A free-standing (100) slab, 0.89 nm thick, of tantalum monocarbide (TaC) [Fm3̄m] (4-layer slab) was studied in RPBE on rescaled r2SCAN geometries, where its Fermi-level DOS per atom equals 0.294 states/(eV atom).
Within r2SCAN on PBEsol geometries, randomly distributed W_Al substitutional defects in aluminum (Al) [Fm3̄m] (12.0 for every 100 atomic sites of the perfect crystal) is found to have a Fermi-level DOS per atom of 0.40 states/(eV atom).
Within PBEsol on rescaled r2SCAN geometries, a free-standing (110) slab, 1.12 nm thick, of tungsten (W) [Im3̄m] (thickness: 5 atomic layers, adsorbate: H (ordered, top side only), coverage: 7 atoms/nm²) is found to have a N(EF) per atom of the conductor of 0.711 states/(eV atom).
Within r2SCAN, a free-standing [100] NW (diameter 0.47 nm) of ScAl [Pm3̄m] (modeled as a periodic Al₂Sc cell of 3 atoms) (remark: the relaxation wasn't fully converged; magnetic here, unlike the bulk, perhaps spuriously) is found to have a Fermi-level DOS per atom of 0.726 states/(eV atom).